{"compound": "Fe₄Pt₅", "space_group": "No. 139", "method": "r2SCAN+DMFT at 600 K with a fixed double counting", "magnetic ions' share of the states at the poorer edge of the gap by DMFT, taken as 0 if there is no gap or a wide band sets it [%]": 0.00, "mean lasting moment of the Fe atoms by DMFT [μB]": 2.57}
{"compound": "double perovskite LiLa₂MoO₆(011) surface", "method": "r2SCAN", "surface energy [J/m2]": 0.86}
{"compound": "CaCo5P3", "space_group": "Cmcm", "method": "r2SCAN", "volume [Å³/atom]": 12.7}
{"compound": "BaMnSe₃", "space_group": "No. 15", "method": "r2SCAN+rVV10", "magnetic moment [μB/atom]": 0.00}
{"compound": "CsTa(PO4)2", "space_group": "P-3m1", "method": "r2SCAN", "formation energy [eV/atom]": -2.68}
{"compound": "Mg4Te3Se", "space_group": "P-4m2", "method": "r2SCAN+rVV10", "formation energy [eV/atom]": -1.12}
{"compound": "pilsenite (Bi₄Te₃)", "space_group": "No. 166", "method": "rev-vdW-DF2", "density [g/cm³]": 8.31, "energy above competing phases [meV/atom]": -10, "states at Fermi level [per eV per atom]": 0.02, "experiment": "density 8.45 g/cm³ (pilsenite)"}
{"compound": "CaPdBi(100) surface", "space_group": "No. 62", "method": "r2SCAN", "surface energy [J/m2]": 0.80}
{"compound": "Zr₄ZnO₂", "space_group": "No. 63", "method": "r2SCAN", "shear modulus [GPa]": 79, "Young's modulus [GPa]": 204}
{"compound": "Cd₄TeSe₃", "space_group": "No. 215", "method": "HSE06", "calculated band gap [eV]": 1.40}
{"compound": "KWSbO6", "space_group": "Ima2", "method": "the RPA on the volume (on r2SCAN's orbitals)", "volume by the RPA [Å³ per atom]": 15.17}
{"compound": "chalcopyrite CdSnAs2", "space_group": "I-42d", "method": "r2SCAN", "shear modulus [GPa]": 26, "Young's modulus [GPa]": 67, "experiment": "Young's modulus 75.3 GPa"}